With DFT-PBE, we obtain for a B-on-Si substitution in WSiC2 (R3m) (1 in every 7 substituted) (remark: doubtful: it includes the strain energy of another functional's geometry) a substitution energy of 1.23 eV.